gaseous Sn(NMe2)2 (name: bis(dimethylamido)tin) was studied in ωB97M-V//ωB97X-D3(BJ), where its N 2p character of the vertically ionized orbital equals 74 %, its H 1s character of the vertically ionized orbital equals 17 % and its RMS radius of the vertically ionized orbital equals 2.3 Å.
Within ωB97M-V//ωB97X-D3(BJ), gaseous SiH3(dmp) (name: (3-dimethylaminopropyl)silane) is found to have a N 2p character of the vertically ionized orbital of 61 %, a H 1s character of the vertically ionized orbital of 26 %, a C 2p character of the vertically ionized orbital of 8 % and an RMS radius of the vertically ionized orbital of 1.8 Å.
gaseous BMe2(NH2) (name: aminodimethylborane) was studied in ωB97M-V//ωB97X-D3(BJ), where its N 2p character of the vertically ionized orbital equals 78 %, its B 2p character of the vertically ionized orbital equals 9 %, its C 2p character of the vertically ionized orbital equals 6 %, its H 1s character of the vertically ionized orbital equals 6 % and its RMS radius of the vertically ionized orbital equals 1.4 Å.
gaseous GaCl2(NEt2) (name: dichloro(diethylamido)gallium) was studied in ωB97M-V//ωB97X-D3(BJ), where its N 2p character of the vertically ionized orbital equals 69 %, its C 2p character of the vertically ionized orbital equals 12 %, its H 1s character of the vertically ionized orbital equals 7 %, its Ga 4p character of the vertically ionized orbital equals 4 % and its RMS radius of the vertically ionized orbital equals 1.6 Å.